{"formula": "Zn3AsAt3", "sg": "No. 6", "xc": "r²SCAN+rVV10", "field gradient Vzz (As) [×10²¹ V/m²]": 1.70, "field gradient's asymmetry (As)": 0.39, "quadrupole coupling size (As) [MHz]": 12.8, "highest NQR line (As) [MHz]": 6.55}